At the r²SCAN level, CdTe in F-43m (biaxial tension, εxx = εyy, σzz = 0, z ⊥ (100)) (remark: not checked against measurements; in r2SCAN an instability sets in before the peak) shows an ideal-strength-to-biaxial-modulus ratio of 0.195.